r2SCAN run on amorphous InGaZnO4 with a low mass density of 5.53 g cm⁻³, In atom (neighbours O at 2.03, 2.07, 2.17, 2.18 and 2.23 Å; nearest metal Ga at 2.94 Å; 2.26 Å from the defect) at an O vacancy (charge +1; the missing O was bonded to 3 In and 1 Ga; nearest metals Ga at 1.8 Å, In at 2.3 Å, In at 2.5 Å, In at 2.7 Å and Ga at 3.3 Å) (remark: a learned potential made the glass; this form is never the stable one in HSE06) finished: s contribution to the local spin moment in the PAW sphere = 0.000 electrons, p-projected spin density integrated over the atomic PAW sphere = 0.002 electrons, local d spin magnetization in the PAW sphere = 0.004 electrons